DFT results

We ran DFT (r2SCAN) on CaBeC [P4$_2$/mmc, No. 131] and found that its crystal density is 2.29 g cm⁻³, its crystal binding energy relative to isolated atoms is 4.50 eV per atom and its density of states at the Fermi level is 0.199 per eV per atom.

We ran DFT (r2SCAN) on NaTi$_2$VSe$_4$ [C2/m, No. 12] and found that its maximum atomic magnetic moment μ$_{max}$ is 2.46 μB, its magnetization is 0.00 T, its abs(P(E$_F$)) is 0.0 % and its lowest energy among non-FM spin configurations, referenced to FM is -44 meV per magnetic atom.

When cubic NpPd$_3$ is calculated with DFT-PBE, the heat of formation is -0.48 eV per atom.

We ran r2SCAN+rVV10 on RbKAu2Te2 [Pmma] and found that its atomic volume is 34.2 Å³ per atom.

When Hg7O6F2 [C2] is calculated with r2SCAN+rVV10, the heat of formation is -0.66 eV per atom.

When CsLuS$_2$ [R$\bar{3}$m, No. 166] is calculated with an optimally tuned hybrid with spin-orbit coupling, the calculated E$_{gap}$ is 3.64 eV.

We ran DFT (r2SCAN) on Au3In [Pmmn] and found that its crystal density is 15.92 g cm⁻³, its energy relative to competing phases is 1 meV per atom, its crystal binding energy relative to isolated atoms is 3.31 eV per atom and its density of states at the Fermi level is 0.31 per eV per atom.

We ran hybrid DFT (HSE06) on Zn2Hf3Ta2O13 [P1] (no spin) and found that its calculated min. direct gap is 4.92 eV and its crystal density is 9.26 g cm⁻³.

We ran DFT (r2SCAN) on Na$_4$SnS$_4$ [P$\bar{4}$2$_1$c, No. 114] and found that its atomic volume is 23.7 Å³ per atom.

When LuOF [F$\bar{4}$3m, No. 216] is calculated with hybrid DFT (HSE06), the calculated min. direct gap is 7.38 eV and the crystal density is 9.37 g cm⁻³.

We ran r2SCAN+rVV10 on PbSnTa$_2$O$_8$ [Cc, No. 9] (no spin) and found that its crystal density is 8.77 g cm⁻³ and its crystal binding energy relative to isolated atoms is 6.34 eV per atom.

When TcRhSi$_2$ [P2$_1$, No. 4] is calculated with DFT (r2SCAN), the crystal density is 8.03 g cm⁻³, the energy relative to competing phases is 29 meV per atom, the crystal binding energy relative to isolated atoms is 5.91 eV per atom and the density of states at the Fermi level is 0.17 per eV per atom.

When KCaSb [Pnma] is calculated with DFT-PBE, the crystal density is 3.03 g cm⁻³, the energy relative to competing phases is 5 meV per atom and the crystal binding energy relative to isolated atoms is 2.63 eV per atom.

We ran r2SCAN+rVV10 on EuIF [R$\bar{3}$m, No. 166] and found that its heat of formation is -2.93 eV per atom.

When LiFeSi$_2$O$_6$ [P2$_1$, No. 4] is calculated with r2SCAN+U, the crystal density is 1.82 g cm⁻³ and the energy relative to competing phases is 127 meV per atom.

When Ra$_3$CoO$_5$ [P6$_3$mc, No. 186] is calculated with r2SCAN+U (remark: the crystal is unstable), the reaction energy for O$_2$ evolution is 2.61 eV per molecule.

When LaF$_3$ [P6$_3$/m, No. 176] is calculated with DFT (r2SCAN), the K$_0$ is 54 GPa. In experiments on LaF3 (tysonite, P-3c1), the bulk modulus is 104.9 GPa.

We ran DFT-PBE on Na5Hg3 [Cmmm] and found that its atomic volume is 27.9 Å³ per atom.

When Ba$_2$AuSbO$_3$ [P3m1, No. 156] is calculated with r2SCAN+rVV10, the heat of formation is -1.77 eV per atom.

When KOs(PO$_4$)$_2$ [C2/m, No. 12] is calculated with DFT (r2SCAN), the maximum atomic magnetic moment μ$_{max}$ is 1.30 μB, the magnetization is 0.00 T and the lowest energy among non-FM spin configurations, referenced to FM is -67 meV per magnetic atom.

When cubic RbNiF$_3$ (element: Ni) is calculated with harmonic phonons (r2SCAN+U, with PBE+U's Born charges), the lowest optical phonon frequency at Γ from r2SCAN+U (negative if imaginary) is 132 cm-1, the r2SCAN+U maximum zone-center phonon frequency without the nonanalytic correction is 388 cm-1, the minimum phonon frequency over cell-doubling q-points calculated with r2SCAN+U (negative values indicate imaginary modes) is 95 cm-1, the r2SCAN+U most negative phonon frequency (0 if no imaginary modes) is 0 cm-1, the maximum phonon frequency (r2SCAN+U) is 499 cm-1 and the centroid of the r2SCAN+U phonon DOS is 228 cm-1.

When Ba$_2$InO$_3$Cl [P4/nmm, No. 129] is calculated with r2SCAN+rVV10, the O-p weight at the VB edge is 92 %.

When FePdCl$_6$ [C2, No. 5] is calculated with r2SCAN+U, the crystal density is 3.14 g cm⁻³.

We ran r2SCAN+U on wakefieldite (YVO$_4$) and found that its total magnetic moment per atom is 0.00 μB per atom.

When monoclinic barium thorium iron arsenide BaTh₂FeAs₆ [No. 11] is calculated with DFT (r2SCAN), the maximum atomic magnetic moment μ$_{max}$ is 2.95 μB, the magnetization is 0.00 T, the abs(P(E$_F$)) is 0.0 % and the lowest energy among non-FM spin configurations, referenced to FM is -271 meV per magnetic atom.

We ran r2SCAN+U on CoPO$_4$ [Cc, No. 9] and found that its heat of formation is -1.89 eV per atom.

When Cs$_2$Cr$_3$ThO$_{12}$ [R3, No. 146] is calculated with DFT (r2SCAN), the total magnetic moment per atom is 0.00 μB per atom.

When YSBr [Pmmn, No. 59] is calculated with hybrid DFT (HSE06), the calculated min. direct gap is 3.88 eV.

We ran DFT-PBE on LaWOs$_3$B$_4$ [Pc, No. 7] and found that its total magnetic moment per atom is 0.00 μB per atom.

When La$_2$MnAlO$_6$ [P2$_1$/c, No. 14] (double counting: following, kelvin: 600) is calculated with PBEsol+DMFT at 600 K, the magnetic-ion contribution to the states at the poorer edge of that gap is 65 %.

We ran r2SCAN+U on LiCoP$_3$O$_9$ [P2$_1$2$_1$2$_1$, No. 19] and found that its heat of formation is -2.35 eV per atom.

We ran r2SCAN+rVV10 on PbZrF$_8$ [Pc, No. 7] and found that its atomic volume is 12.1 Å³ per atom.